HfO2 (Pca21, no. 29), N–N complex (N_O–N_O), charge +3, spin 1/2, on the O site with 3 Hf at a mean 2.10 Å and the O site with 4 Hf at a mean 2.18 Å, about C1 symmetry, nucleus: O with 3 Hf at 2.04 to 2.16 Å, 2.62 Å from the atom with the most spin | r2SCAN on HSE06 geometries (remark: the electron may be partly the host's own; in a test radical the isotropic part was over 25% off the all-electron value) | a_iso(¹⁷O): -11.2 MHz | ¹⁷O anisotropic hfi parameter (A∥ − a)/2: -4.52 MHz
alpha-Al2O3 (R-3c, no. 167), Al-site Ag (Ag_Al), charge -1, spin 1/2, about C1 symmetry, nucleus: O with 3 Al at 1.80 to 1.92 Å and 1 Ag at 2.27 Å, 2.27 Å from the atom with the most spin | r2SCAN on HSE06 geometries (remark: in a test radical the isotropic part was over 25% off the all-electron value) | a_iso(¹⁷O): -17.6 MHz | ¹⁷O anisotropic hfi parameter (A∥ − a)/2: -9.69 MHz